RPBE on rescaled PBEsol geometries run on Ir [Fm-3m, cubic], foreign Cu atom on the (111) crystal face, copper coverage of one atom per 8.1 Å of step, on unreconstructed vicinal (332) with terraces of width 12.5 Å and close-packed B steps exposing triangular microfacets (remark: the same calculation in r2SCAN+rVV10 missed its lab check) finished: energy gain on moving from the preferred terrace site to the preferred step site (positive if more stable at the step) = 0.42 eV, ΔE_step per unit step length (Cu, terrace → step) = -51 meV/Å, log₁₀ of the step/terrace Boltzmann population ratio per site at 25 °C (lowest-energy site of each, dilute limit) = 7.1, log₁₀ of the step/terrace Boltzmann population ratio per site at 200 °C (lowest-energy site of each, dilute limit) = 4.5, log₁₀ of the step/terrace Boltzmann population ratio per site at 400 °C (lowest-energy site of each, dilute limit) = 3.2
RPBE on rescaled PBEsol geometries run on Cu [Fm-3m, cubic], foreign Pb atom on the (111) crystal face, lead coverage of one atom per 7.6 Å of step, on unreconstructed vicinal (332) with terraces of width 11.7 Å and close-packed B steps exposing triangular microfacets (remark: the same calculation in r2SCAN+rVV10 missed its lab check; sensitive to the k-mesh) finished: energy gain on moving from the preferred terrace site to the preferred step site (positive if more stable at the step) = 0.33 eV, ΔE_step per unit step length (Pb, terrace → step) = -42 meV/Å, log₁₀ of the step/terrace Boltzmann population ratio per site at 25 °C (lowest-energy site of each, dilute limit) = 5.5, log₁₀ of the step/terrace Boltzmann population ratio per site at 200 °C (lowest-energy site of each, dilute limit) = 3.5, log₁₀ of the step/terrace Boltzmann population ratio per site at 400 °C (lowest-energy site of each, dilute limit) = 2.4